{"compound": "AuCu3-type Pd3Mg", "method": "GGA-PBEsol", "calculated density [g/cm3]": 9.581, "mean nearest-neighbour (NN) spacing [Å]": 2.761, "lattice parameter a [Å]": 3.905, "average nearest-neighbor distance at the 12-coordinate Pd site [Å]": 2.761}